Computed values

a silicon vacancy close to the Si(001)/HfO2 interface (3.1 Å inside the Si from Si/HfO2 interface 1 (top (001) face of Si), site with 4 bonds to Si) was studied in HSE06 (remark: one site in one model; includes a wider rearrangement of the stack; this method missed its lab check), where its effective Hubbard correlation energy U of the defect at charge -1 equals -0.29 eV.
An O atom (bonded to 2 In and 1 Ga; 2.73 Å from the defect) at interstitial H (charge -1; as H on metal; nearest metals In at 1.8 Å, In at 2.6 Å, In at 3.2 Å, In at 3.4 Å and Ga at 3.4 Å) in a-In–Ga–Zn–O with cation ratio In:Ga:Zn = 1:2:1 was studied in r²SCAN (remark: such values missed their lab check; a learned potential made the glass; usually not the lowest form at this charge), where its ¹⁷O quadrupole coupling C_Q (eQV_zz/h) equals 4.71 MHz and its quadrupole asymmetry parameter η equals 0.73.
the aqueous conversion of [Co(NH3)4(H2O)2]²⁺ (octahedral, quartet) to [Co(NH3)4]²⁺ (tetrahedral, quartet) (equation balanced using liquid H2O) was studied in ωB97M-V/SMD//B3LYP-D4 with 12 explicit outer waters and a learned potential's vibrations (remark: not checked against measurements; unsure by about 10 kJ/mol), where its standard Gibbs energy change (ΔG°, 25 °C) equals 37.0 kJ/mol.
amorphous In-Ga-Sn oxide (In:Ga:Sn = 1:1:1) was studied in DD-PBE0 (remark: a learned potential made the glass; not checked against measurements), where its ion-clamped dielectric constant equals 3.72.
Within HSE06, the point defect Ag_Ga in beta-Ga2O3 (energetically preferred configuration in each charge state) (remark: the supercell may bias an open shell's anisotropy; not checked against measurements) is found to have a (0/-1) charge transition level above the VBM at -1.5% hydrostatic volume change of 2.343 eV, a (0/-1) charge transition level above the VBM at +1.5% hydrostatic volume change of 2.232 eV, a thermodynamic transition level ε(0/-1) relative to the valence band maximum under -2% biaxial strain in the (001) plane of 2.400 eV, a thermodynamic transition level ε(0/-1) relative to the valence band maximum under +2% biaxial strain in the (001) plane of 2.059 eV, an ε(0/-1) − E_VBM under [100] uniaxial stress at -1% strain of 2.281 eV and an ε(0/-1) − E_VBM under [100] uniaxial stress at +1% strain of 2.288 eV.
Within PBE0-D3(BJ), the gas-phase reaction MoOCl4 → MoOCl3 + Cl is found to have a bond dissociation enthalpy, ΔH_298 of 201.5 kJ/mol and a ΔS(298 K, 1 bar) for the reaction of 160 J/(mol K).
one chromium atom on a suspended hexagonal BN single layer with one nitrogen monovacancy was studied in RPBE on r²SCAN+rVV10 geometries (remark: the same calculation in r2SCAN+rVV10 missed its lab check), where its E_ads at the most favorable site, referenced to the isolated atom, positive for binding equals 1.82 eV, its energy of the transition state for crossing the sheet, with the free atom as zero equals 0.84 eV, its energy at the most stable site relative to an adatom on the pristine sheet equals -1.95 eV and its relative energy of the pass-through transition state (zero: adatom on pristine sheet) equals 0.70 eV.
Within r²SCAN+rVV10, an isolated Au adatom on graphene (remark: this method missed its lab check on metal adatoms) is found to have an adsorption energy referenced to the isolated gas-phase atom (negative if bound) of -0.500 eV.
Within harmonic transition-state theory on RPBE//rev-vdW-DF2, silicon loss from adsorbed SiCH3 (SiCH3* → CH3* + Si*) on the Co/Si-terminated CoSi(100) slab is found to have a log10 of the rate constant of the forward reaction in s⁻¹ at 200 °C of 2.3, a log10 of the rate constant of the forward reaction in s⁻¹ at 300 °C of 4.1, a log10 of the rate constant of the forward reaction in s⁻¹ at 400 °C of 5.3 and a 300 °C reverse rate constant per site at unit coverages, log10(k/s⁻¹) of 7.2.
Within DD-r²SCAN, the point defect Ca_Si in 4H-SiC (Si_k site, net magnetic moment 1 μB when the charge is -1 and 0 μB when it is -2) is found to have a mass-weighted atomic displacement between the relaxed -1 and -2 charge states of 1.17 amu^½ Å and a largest atomic displacement between the -1 and -2 charge states of 0.11 Å.
Within RPBE ΔSCF on r²SCAN+rVV10 geometries, a Si atom (in H2ISi; bonded to 2 H and I, and to 3 Cu of the surface) of reacted SiH2I2 (split into H2ISi (on Cu) and I (on Cu)) on clean (111) surface of copper (surface coverage 1.14 nm⁻²) (remark: its lab check passed, but had no case like this; other products may be lower) is found to have a Si 2p3/2 core-level binding energy (CLBE, Fermi-level reference, aligned to one measured peak) of 99.93 eV.
AlF adsorbed on Ru(0001) was studied in detailed balance with unit sticking on optB88-vdW//rev-vdW-DF2 (remark: the same calculation in rev-vdW-DF2 missed its lab check on binding energies), where its log10 k_des (s⁻¹) at 200 °C equals -13.9, its log10 k_des (s⁻¹) at 300 °C equals -8.8 and its log10 k_des (s⁻¹) at 400 °C equals -5.3.
The point defect Y_Ge in zinc-blende Ge0.5Si0.5 was studied in HSE06 (remark: not checked against measurements), where its maximum stable charge state equals 1 e and its lower end of the stable charge-state range equals -1 e.
Within PBEsol ΔSCF on r²SCAN+rVV10 geometries, a Ru atom (bonded to 7 C, and to 2 Al of the surface) of intact adsorbed tricarbonyl(1,3-cyclohexadiene)ruthenium on pristine RuAl (110) facet (surface coverage 1.00 nm⁻²) (remark: not checked against measurements; less sure for a transition metal in a compound) is found to have a core-level Ru 3d5/2 binding-energy shift (relative to Ru bonded to 7 C in gaseous Ru(chd)(CO)3, after adding the adsorbate-free surface's work function) of -2.21 eV.
Within r²SCAN with HSE06 band edges, the point defect N_i in cubic CeO2 (remark: a lower state may be missing; such peaks were too low in GaN) is found to have a PL peak position for radiative electron capture by the 0 charge state of 1.22 eV.
Within r²SCAN+rVV10, the band of the bend of OH bonded to Hf and Zr (the higher in wavenumber of 2 such; one mode per cell) at the reacting site after the step Hf-O-H* + ZrCl4 → Hf-O-ZrCl3* + HCl (earlier: HfCl4 binds at O-H and loses Cl as HCl, then H2O replaces the grafted group's Cl with OH, releasing HCl (three times)) on SiO2(101) (α-cristobalite, 4.9 single silanols/nm²) (cell area 1.6 nm²) (remark: not checked against measurements; the product may have lower forms) is found to have an IR intensity per cell from the dynamic dipole normal to the surface of 66 km/mol.